First-principles data

Formula	Space group	System	Method	Remark	Result
Co9Pt2Pd	P4/mmm	-	PBE	-	average DOS within approximately ±0.4 eV of the Fermi level 1.154 states/eV per atom; spin polarization ratio near the Fermi energy -67.71 %; largest local magnetic moment (spin contribution) 1.782 μ_B
CuSn$_{3}$	P4/mmm	-	PBEsol	-	formation energy 0.1 eV atom⁻¹
MoAl	Cmme	-	PET-OMat-S (machine-learned potential)	-	mean atomic volume 16 Å3/atom
potassium metaniobate	P4mm	under uniaxial strain of -1.5% in the [110] direction	LDA	doubtful	directionally averaged hole effective mass (harmonic mean) 1.468 mₑ
TiSn2S3Se3	P3m1	+2.4% biaxial strain in the (0001) plane	r2SCAN+rVV10	-	directionally averaged hole effective mass (harmonic mean) 0.631 mₑ
In3NP2	Pm	-	PBEsol	doubtful: it includes the strain energy of another functional's geometry	formation energy -0.1 eV atom⁻¹
SrCaCu$_{2}$S$_{4}$	P4/mmm	-	PBEsol	doubtful	average DOS within approximately ±0.2 eV of the Fermi level 0.286 states/eV per atom
Fe$_{2}$Pt$_{3}$Pd$_{3}$	P4mm	biaxially strained by -2.25% in the (001) plane	PBE	-	average DOS within approximately ±0.2 eV of the Fermi level 1.022 states/eV per atom; spin polarization ratio near the Fermi energy -40.48 %; largest local magnetic moment (spin contribution) 3.264 μ_B; strain energy 11.89 meV per atom; direction-averaged in-plane stress σ$_{ip}$ (positive for tension) -5.989 GPa
TaSbO$_{5}$	Amm2	-	mBJ	-	directionally averaged hole effective mass (harmonic mean) 2.634 mₑ
GeSi$_{2}$N$_{4}$	Imma	biaxially strained by -1.6% in the (001) plane	PBEsol	-	mean atomic volume 9 Å3/atom
BeZn$_{2}$SSe$_{2}$	P3m1	-	r2SCAN+D3(BJ)	-	directionally averaged hole effective mass (harmonic mean) 0.359 mₑ
Y$_{2}$FeAlO$_{6}$	Fm$\bar{3}$m	-	LAK	-	average DOS within approximately ±0.2 eV of the Fermi level 0.425 states/eV per atom; spin polarization ratio near the Fermi energy -100 %; largest local magnetic moment (spin contribution) 0.884 μ_B